Simulation summary

Q: What does HSE06 give for ordered InAs₀.₂Sb₀.₈ [#166] (P = 6 GPa)?
A: The computed electronic band gap is 0.00 eV.

Q: What does PET-MAD-S 1.6 (machine-learned potential) give for BAl₃P₂As₂ [#35]?
A: The atomic volume is 19.2 A^3/atom.